Calculated properties

When sodium hexafluoroantimonate (NaSbF₆) [Fm-3m] (uniaxial [111] strain of -1.5%) is calculated with PET-OMat-S (machine-learned potential), the E_strain is 0.198 meV per atom and the uniaxial stress (+ tensile, − compressive) is -0.215 GPa.
When zinc-blende ZnTe (uniaxial [111] strain of +1%) is calculated with bond-order (force field), the E_strain is 0.582 meV per atom and the uniaxial stress (+ tensile, − compressive) is 0.685 GPa.
When ordered AlP₀.₅Sb₀.₅ [P-4m2] ([110] axis strained by +2.4%, remaining dimensions unchanged) is calculated with DFT-LDA, the E_strain is 4.529 meV per atom and the uniaxial stress (+ tensile, − compressive) is 2.514 GPa.
When alpha-aluminum (+1.6% biaxial strain parallel to (111)) is calculated with SevenNet-l3i5 (machine-learned potential), the E_strain is 1.717 meV per atom and the average of the two in-plane principal stresses (tension taken as positive) is 0.991 GPa.
We ran RPBE on Ba2NH [R-3m] (-0.5% biaxial strain in the (0001) plane) and found that its E_strain is 0.336 meV per atom and its average of the two in-plane principal stresses (tension taken as positive) is -0.428 GPa.
When rock-salt CaO [Fm-3m] (+1.6% uniaxial strain along [111], other dimensions held) is calculated with PET-MAD-S 1.6+D3(BJ) (machine-learned potential), the E_strain is 2.186 meV per atom and the uniaxial stress (+ tensile, − compressive) is 3.273 GPa.
We ran Stillinger-Weber (force field) on zinc-blende ZnSe [F-43m] (+2.25% biaxial strain in the (001) plane) and found that its E_strain is 6.836 meV per atom and its average of the two in-plane principal stresses (tension taken as positive) is 2.179 GPa.
We ran GGA-PBEsol on cubic strontium fluoride [Fm-3m] (-1.6% biaxial strain parallel to (001)) and found that its E_strain is 4.122 meV per atom and its average of the two in-plane principal stresses (tension taken as positive) is -2.272 GPa.
We ran GGA-PBEsol on AuLaGe [P6₃mc] (+0.75% biaxial strain parallel to (0001)) and found that its E_strain is 1.150 meV per atom and its average of the two in-plane principal stresses (tension taken as positive) is 1.169 GPa.
When AlBN₂ [P-4m2] (+2% biaxial strain parallel to (110), zero out-of-plane strain) is calculated with PET-OMAD-S (machine-learned potential), the E_strain is 11.92 meV per atom and the average of the two in-plane principal stresses (tension taken as positive) is 11.39 GPa.
We ran DFT-LDA on L10 titanium aluminide (+3% biaxial strain parallel to (001)) (remark: doubtful) and found that its E_strain is 12.80 meV per atom.
We ran r²SCAN on ZrSiC₂ [P3m1] (uniaxial [11-20] strain of +2.4%) and found that its E_strain is 4.534 meV per atom and its uniaxial stress (+ tensile, − compressive) is 4.459 GPa.
We ran PET-OMAD-S+D3(BJ) (machine-learned potential) on GaBNAs [P-6m2] (+0.5% biaxial strain in the (0001) plane) and found that its E_strain is 1.218 meV per atom and its average of the two in-plane principal stresses (tension taken as positive) is 2.550 GPa.
We ran LAK on MgZnTe2 [P-4m2] (-4.5% biaxial strain in the (001) plane) and found that its E_strain is 26.68 meV per atom and its average of the two in-plane principal stresses (tension taken as positive) is -3.010 GPa.
When Al2PAs [P3m1] (+2.4% biaxial strain in the (0001) plane) is calculated with GFN1-xTB (tight binding), the E_strain is 10.88 meV per atom and the average of the two in-plane principal stresses (tension taken as positive) is 3.217 GPa.
We ran MACE-MPA-0 (machine-learned potential) on rock-salt BaTe [Fm-3m] (-1.5% uniaxial strain along [110]) and found that its E_strain is 1.253 meV per atom and its uniaxial stress (+ tensile, − compressive) is -0.600 GPa.
When B3 aluminum arsenide (-2.25% biaxial strain parallel to (001), zero out-of-plane strain) is calculated with r²SCAN, the E_strain is 13.26 meV per atom and the average of the two in-plane principal stresses (tension taken as positive) is -4.292 GPa.
We ran EAM (force field) on copper (Cu) [Fm-3m] (+1.6% biaxial strain parallel to (001), zero out-of-plane strain) and found that its E_strain is 5.574 meV per atom and its average of the two in-plane principal stresses (tension taken as positive) is 4.521 GPa.
We ran CHGNet 0.3.0 (machine-learned potential) on zinc-blende silicon carbide (uniaxial [111] strain of +1.5%) and found that its E_strain is 1.425 meV per atom and its uniaxial stress (+ tensile, − compressive) is 2.892 GPa.
We ran vdW-DF on NaNCO [R3m] (-2% biaxial strain in the (11-20) plane) and found that its E_strain is 3.019 meV per atom and its average of the two in-plane principal stresses (tension taken as positive) is -1.430 GPa.
When berndtite (tin disulfide) [P-3m1] (-0.8% biaxial strain parallel to (0001)) is calculated with MACE-MPA-0+D3(BJ) (machine-learned potential), the E_strain is 1.618 meV per atom and the average of the two in-plane principal stresses (tension taken as positive) is -1.492 GPa.
We ran r²SCAN on B2NAs [P-4m2] (-1% biaxial strain in the (100) plane) and found that its E_strain is 3.461 meV per atom and its average of the two in-plane principal stresses (tension taken as positive) is -5.607 GPa.
We ran SCAN on beryllium telluride (BeTe) [F-43m] (+3.6% biaxial strain parallel to (110)) and found that its E_strain is 23.64 meV per atom and its average of the two in-plane principal stresses (tension taken as positive) is 4.464 GPa.
When rock-salt magnesium oxide (+2% biaxial strain parallel to (110), zero out-of-plane strain) is calculated with r2SCAN+rVV10, the E_strain is 8.881 meV per atom and the average of the two in-plane principal stresses (tension taken as positive) is 8.174 GPa.